First-principles data

With rev-vdW-DF2, we obtain for *RuO$_3$ → *RuO$_2$ + *O on Ru(0001) predosed with carbon to 3.9 atoms nm⁻² (1.02 nm² cell) (remark: this method puts whole depositions too far uphill; the layer rearranges into a higher form than its reference, and a lower one may exist; an adsorbed state may be short-lived; the search may have missed a lower arrangement of the layer) an energy of reaction with all species adsorbed separately of -0.70 eV.

Calculations on the decomposition of surface-bound CH$_3$CH$_2$OH to surface-bound CH$_3$CHOH and H on Mo(110) with 1.8 coadsorbed CH$_2$CHCHCH$_2$ per nm² (1.12 nm² cell) with optB88-vdW//rev-vdW-DF2 (remark: not checked against measurements) yield an energy of reaction with all species adsorbed separately of -0.35 eV.